Relaxed structures from a DFT study of H2O adsorbed on Mo(110) precovered with 12.5 CO per nm²

They can include metastable forms and reference structures, such as a clean host or a free molecule. Learned potentials proposed many of the starting structures, and made any amorphous part.

A slab (C14H2Mo64O15), relaxed in rev-vdW-DF2 with the first 32 atoms held:
95
Lattice="10.9074 0 0 -3.6358 10.2836 0 0 0 25" pbc="T T F"
Mo 0 0 6
Mo 2.727 0 6
Mo 5.454 0 6
Mo 8.181 0 6
Mo -0.909 2.571 6
Mo 1.818 2.571 6
Mo 4.545 2.571 6
Mo 7.272 2.571 6
Mo -1.818 5.142 6
Mo 0.909 5.142 6
Mo 3.636 5.142 6
Mo 6.363 5.142 6
Mo -2.727 7.713 6
Mo 0 7.713 6
Mo 2.727 7.713 6
Mo 5.454 7.713 6
Mo 0.909 1.285 8.226
Mo 3.636 1.285 8.226
Mo 6.363 1.285 8.226
Mo 9.089 1.285 8.226
Mo 0 3.856 8.226
Mo 2.727 3.856 8.226
Mo 5.454 3.856 8.226
Mo 8.181 3.856 8.226
Mo -0.909 6.427 8.226
Mo 1.818 6.427 8.226
Mo 4.545 6.427 8.226
Mo 7.272 6.427 8.226
Mo -1.818 8.998 8.226
Mo 0.909 8.998 8.226
Mo 3.636 8.998 8.226
Mo 6.363 8.998 8.226
Mo 5.44 0.019 10.438
Mo 10.894 0.018 10.437
Mo 0.013 7.694 10.437
Mo 5.468 7.694 10.437
Mo -0.898 2.562 10.457
Mo 1.817 2.588 10.473
Mo 4.556 2.562 10.458
Mo 7.27 2.588 10.473
Mo 3.638 5.125 10.473
Mo 9.091 5.125 10.474
Mo 0.898 5.151 10.457
Mo 6.351 5.151 10.457
Mo -2.711 7.728 10.453
Mo 2.743 7.728 10.453
Mo -0.924 10.269 10.454
Mo 4.529 10.268 10.453
Mo 2.727 3.857 12.63
Mo 8.181 3.855 12.63
Mo -1.818 8.998 12.611
Mo 0.909 8.998 12.622
Mo 3.636 8.998 12.611
Mo 6.363 8.998 12.621
Mo 0.917 1.257 12.708
Mo 3.649 1.32 12.681
Mo 6.37 1.256 12.708
Mo 9.102 1.32 12.678
Mo 1.805 6.393 12.678
Mo 7.26 6.392 12.68
Mo -0.916 6.455 12.709
Mo 4.538 6.455 12.708
Mo 0 3.856 12.777
Mo 5.454 3.856 12.78
C 1.567 0.441 14.446
C 7.021 0.441 14.447
C 1.116 3.211 14.399
C 6.575 3.218 14.403
C -1.118 4.498 14.399
C 4.323 4.493 14.395
C -1.58 7.265 14.445
C 3.88 7.266 14.444
C 4.172 1.545 14.645
C 9.626 1.546 14.64
C 1.273 6.165 14.636
C 6.716 6.165 14.631
C 0.903 8.996 14.678
C 6.358 8.998 14.677
O 1.443 3.114 15.519
O 6.931 3.119 15.511
O -1.446 4.596 15.518
O 3.975 4.595 15.509
O 7.203 0.15 15.561
O 1.748 0.152 15.562
O 3.699 7.548 15.562
O -1.764 7.55 15.561
O 4.319 1.661 15.784
O 9.778 1.663 15.779
O 1.123 6.046 15.775
O 6.565 6.051 15.773
O 0.901 8.994 15.828
O 6.356 8.995 15.827
H 5.975 4.736 17.953
O 5.529 3.89 18.122
H 4.599 4.132 18.262

A slab (C14H2Mo64O15), relaxed in rev-vdW-DF2 with the first 32 atoms held:
95
Lattice="10.9074 0 0 -3.6358 10.2836 0 0 0 25" pbc="T T F"
Mo 0 0 6
Mo 2.727 0 6
Mo 5.454 0 6
Mo 8.181 0 6
Mo -0.909 2.571 6
Mo 1.818 2.571 6
Mo 4.545 2.571 6
Mo 7.272 2.571 6
Mo -1.818 5.142 6
Mo 0.909 5.142 6
Mo 3.636 5.142 6
Mo 6.363 5.142 6
Mo -2.727 7.713 6
Mo 0 7.713 6
Mo 2.727 7.713 6
Mo 5.454 7.713 6
Mo 0.909 1.285 8.226
Mo 3.636 1.285 8.226
Mo 6.363 1.285 8.226
Mo 9.089 1.285 8.226
Mo 0 3.856 8.226
Mo 2.727 3.856 8.226
Mo 5.454 3.856 8.226
Mo 8.181 3.856 8.226
Mo -0.909 6.427 8.226
Mo 1.818 6.427 8.226
Mo 4.545 6.427 8.226
Mo 7.272 6.427 8.226
Mo -1.818 8.998 8.226
Mo 0.909 8.998 8.226
Mo 3.636 8.998 8.226
Mo 6.363 8.998 8.226
Mo 5.453 0.005 10.448
Mo 8.176 0.01 10.449
Mo -0.91 2.574 10.439
Mo 1.813 2.566 10.437
Mo 4.539 2.577 10.45
Mo 6.355 5.149 10.446
Mo 5.446 7.725 10.445
Mo 8.165 7.726 10.444
Mo -0.911 10.28 10.443
Mo 10.904 0.001 10.454
Mo 7.266 2.577 10.453
Mo 0.937 5.141 10.451
Mo 3.629 5.147 10.458
Mo -1.809 5.151 10.457
Mo -0.001 7.689 10.462
Mo 2.714 7.701 10.466
Mo -0.876 6.405 12.578
Mo 0.922 1.28 12.685
Mo 3.636 1.314 12.679
Mo 6.366 1.317 12.69
Mo 9.096 1.281 12.688
Mo -0.005 3.857 12.676
Mo 2.717 3.881 12.665
Mo 5.449 3.884 12.687
Mo 8.192 3.876 12.685
Mo 4.525 6.446 12.671
Mo 7.276 6.438 12.673
Mo -1.787 8.989 12.68
Mo 0.931 9.01 12.671
Mo 3.649 9.012 12.697
Mo 6.378 8.999 12.696
Mo 1.783 6.405 12.761
C -0.799 8.193 14.271
C 8.133 5.832 14.407
C 7.275 8.42 14.434
C 1.762 0.709 14.453
C 9.943 0.728 14.454
C 7.209 0.866 14.485
C 4.441 1.044 14.525
C 8.989 3.282 14.456
C 6.224 3.423 14.505
C 0.745 3.487 14.528
C 5.171 5.957 14.528
C 4.513 8.539 14.468
C 1.867 8.816 14.453
C 3.423 3.689 14.557
O 1.681 6.147 14.998
H 0.921 6.614 15.425
O -0.593 7.799 15.374
O 8.427 5.759 15.533
H 2.466 6.38 15.534
O 1.92 0.531 15.593
O 10.102 0.614 15.601
O 7.37 0.778 15.632
O 9.105 3.155 15.607
O 7.479 8.322 15.577
O 4.688 8.476 15.62
O 2.003 8.751 15.614
O 4.602 1.009 15.674
O 6.382 3.344 15.653
O 0.883 3.367 15.674
O 3.578 3.676 15.706
O 5.348 5.875 15.675

A slab (C14H2Mo64O15), relaxed in rev-vdW-DF2 with the first 32 atoms held:
95
Lattice="10.9074 0 0 -3.6358 10.2836 0 0 0 25" pbc="T T F"
Mo 0 0 6
Mo 2.727 0 6
Mo 5.454 0 6
Mo 8.181 0 6
Mo -0.909 2.571 6
Mo 1.818 2.571 6
Mo 4.545 2.571 6
Mo 7.272 2.571 6
Mo -1.818 5.142 6
Mo 0.909 5.142 6
Mo 3.636 5.142 6
Mo 6.363 5.142 6
Mo -2.727 7.713 6
Mo 0 7.713 6
Mo 2.727 7.713 6
Mo 5.454 7.713 6
Mo 0.909 1.285 8.226
Mo 3.636 1.285 8.226
Mo 6.363 1.285 8.226
Mo 9.089 1.285 8.226
Mo 0 3.856 8.226
Mo 2.727 3.856 8.226
Mo 5.454 3.856 8.226
Mo 8.181 3.856 8.226
Mo -0.909 6.427 8.226
Mo 1.818 6.427 8.226
Mo 4.545 6.427 8.226
Mo 7.272 6.427 8.226
Mo -1.818 8.998 8.226
Mo 0.909 8.998 8.226
Mo 3.636 8.998 8.226
Mo 6.363 8.998 8.226
Mo 5.44 0.018 10.437
Mo 10.894 0.019 10.437
Mo 0.014 7.695 10.438
Mo 5.467 7.694 10.437
Mo -0.898 2.561 10.457
Mo 1.816 2.588 10.474
Mo 4.556 2.562 10.457
Mo 7.27 2.588 10.473
Mo 3.637 5.125 10.474
Mo 9.092 5.125 10.473
Mo 0.898 5.151 10.456
Mo 6.352 5.151 10.457
Mo -2.711 7.728 10.454
Mo 2.742 7.728 10.454
Mo -0.924 10.269 10.454
Mo 4.529 10.268 10.454
Mo 2.728 3.857 12.632
Mo 8.181 3.857 12.631
Mo -1.818 8.999 12.611
Mo 0.908 8.998 12.623
Mo 3.636 8.999 12.612
Mo 6.363 8.999 12.621
Mo 0.916 1.259 12.708
Mo 3.648 1.321 12.68
Mo 6.37 1.258 12.708
Mo 9.103 1.321 12.68
Mo 1.806 6.394 12.678
Mo 7.259 6.393 12.678
Mo -0.916 6.453 12.708
Mo 4.539 6.456 12.709
Mo 0.002 3.858 12.776
Mo 5.454 3.857 12.777
C 7.025 0.446 14.447
C 1.572 0.453 14.45
C 1.114 3.221 14.403
C 6.574 3.219 14.398
C -1.122 4.516 14.387
C 4.336 4.498 14.399
C -1.577 7.283 14.438
C 3.893 7.273 14.449
C 4.181 1.546 14.639
C 9.627 1.561 14.639
C 1.294 6.163 14.646
C 6.732 6.169 14.637
C 0.911 8.994 14.683
C 6.362 9.009 14.677
O 1.444 3.124 15.521
O 6.905 3.123 15.518
O -1.449 4.607 15.511
O 4.009 4.595 15.519
O -1.772 7.59 15.546
O 1.753 0.171 15.566
O 7.207 0.16 15.562
O 3.713 7.562 15.564
O 4.333 1.664 15.777
O 9.775 1.684 15.778
O 1.148 6.038 15.783
O 6.587 6.051 15.778
O 0.913 8.995 15.832
O 6.362 9.011 15.827
H -1.39 5.507 17.743
O -0.908 6.171 18.262
H -1.549 6.474 18.924

A slab (C14H2Mo64O15), relaxed in rev-vdW-DF2 with the first 32 atoms held:
95
Lattice="10.9074 0 0 -3.6358 10.2836 0 0 0 25" pbc="T T F"
Mo 0 0 6
Mo 2.727 0 6
Mo 5.454 0 6
Mo 8.181 0 6
Mo -0.909 2.571 6
Mo 1.818 2.571 6
Mo 4.545 2.571 6
Mo 7.272 2.571 6
Mo -1.818 5.142 6
Mo 0.909 5.142 6
Mo 3.636 5.142 6
Mo 6.363 5.142 6
Mo -2.727 7.713 6
Mo 0 7.713 6
Mo 2.727 7.713 6
Mo 5.454 7.713 6
Mo 0.909 1.285 8.226
Mo 3.636 1.285 8.226
Mo 6.363 1.285 8.226
Mo 9.089 1.285 8.226
Mo 0 3.856 8.226
Mo 2.727 3.856 8.226
Mo 5.454 3.856 8.226
Mo 8.181 3.856 8.226
Mo -0.909 6.427 8.226
Mo 1.818 6.427 8.226
Mo 4.545 6.427 8.226
Mo 7.272 6.427 8.226
Mo -1.818 8.998 8.226
Mo 0.909 8.998 8.226
Mo 3.636 8.998 8.226
Mo 6.363 8.998 8.226
Mo 0.007 0.004 10.435
Mo 2.74 0.011 10.414
Mo 8.174 0.002 10.444
Mo 1.822 2.578 10.425
Mo 4.552 2.57 10.45
Mo 0.9 5.142 10.426
Mo 3.639 5.138 10.439
Mo 5.456 7.706 10.444
Mo 1.821 10.282 10.446
Mo 7.273 2.565 10.451
Mo 9.992 2.567 10.453
Mo 6.377 5.141 10.452
Mo -1.811 5.153 10.49
Mo -0.005 7.697 10.473
Mo 2.729 7.719 10.455
Mo 8.181 7.707 10.479
Mo 0.904 1.238 12.649
Mo 3.611 1.272 12.678
Mo 6.354 1.262 12.688
Mo 9.082 1.275 12.701
Mo -0.003 3.822 12.665
Mo 5.452 3.845 12.689
Mo 8.177 3.843 12.698
Mo 2.715 3.855 12.67
Mo 1.825 6.421 12.661
Mo 4.582 6.418 12.665
Mo 7.272 6.428 12.703
Mo -1.866 8.941 12.66
Mo 0.856 8.986 12.7
Mo 3.621 8.983 12.694
Mo 6.287 9.031 12.65
Mo -0.86 6.369 12.767
C 7.8 8.108 14.015
C 1.88 4.512 14.415
C 1.371 7.195 14.448
C -0.141 9.47 14.404
C 8.307 1.683 14.534
C 5.566 1.801 14.479
C 2.843 1.912 14.451
C 4.65 4.359 14.48
C 7.409 4.416 14.485
C 2.863 9.538 14.499
C 0.277 1.154 14.591
C -0.756 3.809 14.554
C 4.168 6.97 14.58
C 5.656 9.346 14.554
O -1.136 6.382 14.909
O 7.47 7.258 14.895
H -2.057 6.644 15.236
H -0.451 6.683 15.548
O -0.462 9.539 15.528
O 5.414 1.897 15.627
O 2.702 2.053 15.598
O 4.474 4.429 15.626
O 1.723 4.64 15.565
O 7.251 4.58 15.626
O 1.235 7.306 15.611
O 2.687 9.641 15.643
O 0.136 1.097 15.736
O 8.141 1.757 15.68
O -0.904 3.77 15.701
O 4.07 7.098 15.725
O 5.542 9.387 15.704

A slab (C14H2Mo64O15), relaxed in rev-vdW-DF2 with the first 32 atoms held:
95
Lattice="10.9074 0 0 -3.6358 10.2836 0 0 0 25" pbc="T T F"
Mo 0 0 6
Mo 2.727 0 6
Mo 5.454 0 6
Mo 8.181 0 6
Mo -0.909 2.571 6
Mo 1.818 2.571 6
Mo 4.545 2.571 6
Mo 7.272 2.571 6
Mo -1.818 5.142 6
Mo 0.909 5.142 6
Mo 3.636 5.142 6
Mo 6.363 5.142 6
Mo -2.727 7.713 6
Mo 0 7.713 6
Mo 2.727 7.713 6
Mo 5.454 7.713 6
Mo 0.909 1.285 8.226
Mo 3.636 1.285 8.226
Mo 6.363 1.285 8.226
Mo 9.089 1.285 8.226
Mo 0 3.856 8.226
Mo 2.727 3.856 8.226
Mo 5.454 3.856 8.226
Mo 8.181 3.856 8.226
Mo -0.909 6.427 8.226
Mo 1.818 6.427 8.226
Mo 4.545 6.427 8.226
Mo 7.272 6.427 8.226
Mo -1.818 8.998 8.226
Mo 0.909 8.998 8.226
Mo 3.636 8.998 8.226
Mo 6.363 8.998 8.226
Mo 4.55 2.57 10.447
Mo 7.274 2.567 10.441
Mo 0.917 5.129 10.435
Mo 3.64 5.136 10.439
Mo 6.375 5.153 10.449
Mo 2.728 7.718 10.444
Mo 5.441 7.732 10.423
Mo 1.824 10.277 10.447
Mo 8.185 0.001 10.453
Mo -0.901 2.566 10.452
Mo 1.828 2.563 10.453
Mo -1.805 5.142 10.464
Mo -0.016 7.69 10.482
Mo 8.17 7.717 10.458
Mo -3.624 10.274 10.458
Mo -0.906 10.272 10.466
Mo 7.205 6.455 12.544
Mo -0.876 6.429 12.64
Mo 0.921 1.294 12.7
Mo 3.65 1.296 12.703
Mo 6.385 1.297 12.68
Mo 9.103 1.29 12.694
Mo 0.011 3.863 12.683
Mo 2.738 3.868 12.689
Mo 5.466 3.868 12.7
Mo 8.194 3.861 12.685
Mo 1.843 6.429 12.671
Mo 4.559 6.446 12.662
Mo 0.919 9.021 12.675
Mo 3.654 8.997 12.69
Mo 6.362 9.016 12.702
Mo -1.852 8.968 12.771
C 7.419 4.915 14.172
C -0.806 4.539 14.406
C 1.147 7.099 14.419
C 0.141 9.671 14.424
C 5.617 1.835 14.481
C 2.886 1.935 14.476
C 8.323 1.918 14.468
C 0.149 1.962 14.462
C 4.772 4.402 14.527
C 1.988 4.519 14.467
C 2.882 9.533 14.491
C -2.672 9.743 14.472
C 4.054 6.991 14.557
O -1.596 7.326 14.59
C 5.615 9.42 14.551
H -2.375 6.876 15.03
O 7.249 5.719 15.066
H -0.895 7.452 15.287
O -0.989 4.78 15.536
O 5.468 1.917 15.631
O 2.736 2.05 15.624
O -0.002 2.116 15.607
O 8.173 2.11 15.606
O 1.827 4.64 15.613
O 0.883 7.211 15.562
O 2.723 9.63 15.638
O -0.026 9.744 15.58
O -2.749 9.817 15.635
O 4.642 4.494 15.676
O 3.919 7.112 15.701
O 5.462 9.534 15.696
